We ran revTPSS on CoNiAl3 (P3m1) (remark: doubtful: it includes the strain energy of another functional's geometry) and found that its enthalpy of mixing ΔH_mix from the P-3m1 end members Co2Al3 and Ni2Al3 is -3.272 meV per atom.